DFT results

rhombohedral Cu3 O12 Sc1 Sm1 Tc3 (R-3) by r²SCAN+U+rVV10 → formation energy from the elements -2.03 eV atom⁻¹